Computed values

formula & system & method & average zirconium–oxygen bond length [Å] & average zirconium–nitrogen bond length [Å] & mean bridged Zr···Zr interatomic distance [Å] & shortest non-bonded O...H distance between molecules [Å] & shortest non-bonded C...H distance between molecules [Å] & closest approach of hydrogen atoms in different molecules [Å] \\
\hline
solid Zr2(C7H17N2O)2(OEt)6 (C7H17N2O has SMILES CN(C)CC([O-])CN(C)C) & molecular crystal, space group P-1, 2 formula units per primitive cell, hypothetical packing copied from the Ti analogue, an ordered model of a disordered crystal & rev-vdW-DF2 & 2.071 & 2.554 & 3.573 & 2.35 & 2.67 & 2.20 \\